Computed values

crystal & symmetry & theory & result \\
\hline
Ca$_{4}$As$_{2}$HBr & R$\bar{3}$m & HSE & calculated minimum vertical band gap 2.469 eV; hole eff. mass (directional harmonic avg.) 0.694 mₑ \\
CaInI$_{3}$ & R3m & HSE & calculated minimum vertical band gap 4.261 eV; G$_{VRH}$ 6.23 GPa; aggregate Young's modulus Y (VRH) 16.12 GPa; elastic stiffness constant C$_{11}$ 21.64 GPa; elastic stiffness constant C$_{12}$ 8.60 GPa; elastic stiffness constant C$_{13}$ 9.53 GPa \\